Calculated properties

I41/amd HfSiO4(100) on I-42d CuInSe2(101) | r2SCAN+rVV10 | work of separation (WoS) 0.334 J/m2 | d_min (film–substrate) 2.22 Å | interface dipole potential -0.00443 eV
MgCl₂/Bi₂Te₂Se van der Waals heterostructure | r2SCAN+rVV10 | interlayer binding energy 9.94 meV/Å² | interlayer distance 3.58 Å | interface dipole energy -0.108 eV
AlInN₂(100) [wurtzite (11-20)] on a Sb₂Se₃(100) substrate | r2SCAN+rVV10 | work of separation (WoS) 0.531 J/m2 | d_min (film–substrate) 2.17 Å | interface dipole potential -0.661 eV
CH/MoₓW₁₋ₓS₂ (x = 0.5) van der Waals heterostructure | HSE06 with r2SCAN's spin-orbit shift | calculated energy gap of Mo₀.₅W₀.₅S₂ 2.05 eV | calculated energy gap of CH 4.32 eV
tetragonal MoO₂(100) on a V₂C(010) substrate | r2SCAN+rVV10 | work of separation (WoS) 3.60 J/m2 | d_min (film–substrate) 1.79 Å | ΔΦ (MoO₂ relative to V₂C) 2.50 eV
Sb₂Te(0001) on a Bi₂MoO₆(100) substrate | r2SCAN+rVV10 | d_min (film–substrate) 2.08 Å | interface dipole potential -0.490 eV
cubic ZnS(110)/Sr₃BiN(110) heterojunction | r2SCAN+rVV10 with HSE06 band edges | valence band offset ΔEv (positive if lower in Sr₃BiN) -2.55 eV | conduction band offset ΔEc (positive if lower in Sr₃BiN) 0.130 eV
MgO(100)/monoclinic Ga₂O₃(100) heterojunction | r2SCAN+rVV10 with HSE06 band edges | valence band offset ΔEv (positive if lower in Ga₂O₃) 0.508 eV | conduction band offset ΔEc (positive if lower in Ga₂O₃) 3.03 eV
TaC(100)/InAs(100) stack | r2SCAN+rVV10 with HSE06 band edges (remark: this method failed a lab check: a barrier's change between two metals on one substrate) | n-type SBH -0.483 eV | p-type SBH 0.774 eV
CdPSe3 on ZrNCl | HSE06 with r2SCAN's spin-orbit shift | calculated energy gap of ZrNCl 2.88 eV | calculated energy gap of CdPSe₃ 2.37 eV
Im-3m Ta(100) on Pnma YF3(010), fit 2 | r2SCAN+rVV10 (remark: this method failed a lab check: work of separation) | work of separation (WoS) 0.914 J/m2
GaCuTi₂ [P4/mmm] | r2SCAN meta-GGA | smallest commensurate supercell area on ZnO(0001) with strain ≤ 2% 109 Å² | in-plane strain for the best simple epitaxial match to (0001)-oriented ZnO 2.2 %